Computed values

r²SCAN-D4/SMD//B3LYP-D4 with no outer waters gives the aqueous conversion of [Fe(C2H8N2)3]³⁺ (octahedral, doublet, ligand bound by 6 amine N) to [Fe(C2H8N2)2(C2H9N2)(OH)]³⁺ (octahedral, doublet, ligand bound by 5 amine N, protonated at amine N) (balanced by liquid water; ligand, in any protonation state: ethylenediamine) (remark: not checked against measurements) a standard Gibbs energy change at 25 °C of 22.0 kJ/mol.
ωB97M-V/SMD//B3LYP-D4 with no outer waters gives the aqueous conversion of [Co(C7H4O3)(H2O)4] (octahedral, quartet, ligand bound by 1 carboxyl O and 1 phenolic O) to [Co(C7H4O3)(H2O)3] (trigonal bipyramidal, quartet, ligand bound by 1 carboxyl O and 1 phenolic O) (balanced by liquid water; ligand, in any protonation state: salicylate) (remark: not checked against measurements) a standard Gibbs energy change at 25 °C of 9.0 kJ/mol.
LC-ωPBE-D3(BJ)/SMD//B3LYP-D4 with no outer waters gives the aqueous conversion of [Ge(H2PO4)2(OH)3]⁻ (trigonal bipyramidal, singlet, ligand bound by 2 phosphoryl O, protonated at phosphoryl O ×4) to [Ge(HPO4)(H2PO4)(OH)2]⁻ (tetrahedral, singlet, ligand bound by 2 phosphoryl O, protonated at phosphoryl O ×3) (balanced by liquid water; ligand, in any protonation state: phosphate) (remark: not checked against measurements) a standard Gibbs energy change at 25 °C of -15.7 kJ/mol.
ωB97M-V/SMD//B3LYP-D4 with no outer waters predicts that the aqueous conversion of [Zr(C3H2O4)(OH)(H2O)4]⁺ (distorted pentagonal bipyramidal, singlet, ligand bound by 2 carboxyl O) to [Zr(C3H2O4)(OH)(H2O)5]⁺ (dodecahedral, singlet, ligand bound by 2 carboxyl O) (balanced by liquid water; ligand, in any protonation state: malonate) (remark: not checked against measurements) has a standard Gibbs energy change at 25 °C of 17.0 kJ/mol.
ωB97M-V/SMD//B3LYP-D4 with 12 explicit outer waters and a learned potential's vibrations predicts that the aqueous conversion of [In(C5H8NO2)(H2O)4]²⁺ (octahedral, singlet, ligand bound by 1 amine N and 1 carboxyl O) to [In(C5H9NO2)(OH)(H2O)4]²⁺ (octahedral, singlet, ligand bound by 1 carboxyl O, protonated at amine N) (balanced by liquid water; ligand, in any protonation state: L-prolinate) (remark: not checked against measurements; unsure by about 10 kJ/mol) has a standard Gibbs energy change at 25 °C of 4.0 kJ/mol.
ωB97M-V/SMD//B3LYP-D4 with 12 explicit outer waters and a learned potential's vibrations predicts that the aqueous conversion of [Ce(C2H4O7P2)(H2O)4]⁻ (capped trigonal prismatic, doublet, ligand bound by 3 phosphoryl O, protonated at alcohol O) to [Ce(C2H5O7P2)(OH)(H2O)4]⁻ (capped trigonal prismatic, doublet, ligand bound by 2 phosphoryl O, protonated at alcohol O and phosphoryl O) (balanced by liquid water; ligand, in any protonation state: 1-hydroxyethane-1,1-diphosphonate) (remark: not checked against measurements; unsure by about 10 kJ/mol) has a standard Gibbs energy change at 25 °C of 19.0 kJ/mol.
LC-ωPBE-D3(BJ)/SMD//B3LYP-D4 with no outer waters predicts that the aqueous conversion of [VO(C2H5O7P2)(OH)(H2O)2]²⁻ (distorted octahedral, doublet, ligand bound by 2 phosphoryl O, protonated at alcohol O and phosphoryl O) to [VO(C2H4O7P2)(H2O)2]²⁻ (trigonal bipyramidal, doublet, ligand bound by 2 phosphoryl O, protonated at alcohol O) (balanced by liquid water; ligand, in any protonation state: 1-hydroxyethane-1,1-diphosphonate) (remark: not checked against measurements) has a standard Gibbs energy change at 25 °C of 9.4 kJ/mol.
PBE0-D3(BJ)/SMD//B3LYP-D4 with no outer waters predicts that the aqueous conversion of [Co(C3H4N2)(H2O)5]³⁺ (octahedral, singlet, ligand bound by 1 ring N, protonated at ring N) to [Co(C3H4N2)(H2O)5]³⁺ (octahedral, quintet, ligand bound by 1 ring N, protonated at ring N) (ligand, in any protonation state: imidazole) (remark: not checked against measurements; a species may have a lower form) has a standard Gibbs energy change at 25 °C of -27.3 kJ/mol.
ωB97M-V/SMD//B3LYP-D4 with no outer waters gives the aqueous conversion of [Ru(C2HO4)(H2O)5]⁺ (octahedral, singlet, ligand bound by 1 carboxyl O, protonated at carboxyl O) to [Ru(C2HO4)(H2O)4]⁺ (octahedral, singlet, ligand bound by 2 carboxyl O, protonated at carboxyl O) (balanced by liquid water; ligand, in any protonation state: oxalate) (remark: not checked against measurements) a standard Gibbs energy change at 25 °C of -1.5 kJ/mol.
r²SCAN-D4/SMD//B3LYP-D4 with no outer waters predicts that the aqueous conversion of [TeOCl(OH)2(H2O)]⁻ (distorted square pyramidal, singlet) to [TeOCl(OH)2]⁻ (seesaw, singlet) (water gained or lost referenced to the liquid) (remark: not checked against measurements) has a standard Gibbs energy change at 25 °C of -13.6 kJ/mol.
r²SCAN-D4/SMD//B3LYP-D4 with no outer waters gives the aqueous conversion of [Cu(C6H5O3)(H2O)4]⁺ (octahedral, doublet, ligand bound by 1 carbonyl O and 1 phenolic O) to [Cu(C6H5O3)(H2O)2]⁺ (square planar, doublet, ligand bound by 1 carbonyl O and 1 phenolic O) (balanced by liquid water; ligand, in any protonation state: maltolate) (remark: not checked against measurements) a standard Gibbs energy change at 25 °C of 2.0 kJ/mol.
ωB97M-V/SMD//B3LYP-D4 with no outer waters predicts that the aqueous conversion of [Fe(NO3)2(H2O)3] (pentagonal bipyramidal, quintet, ligand bound by 4 O) to [Fe(NO3)2(H2O)4] (octahedral, quintet, ligand bound by 2 O) (balanced by liquid water; ligand, in any protonation state: nitrate) (remark: not checked against measurements) has a standard Gibbs energy change at 25 °C of 14.6 kJ/mol.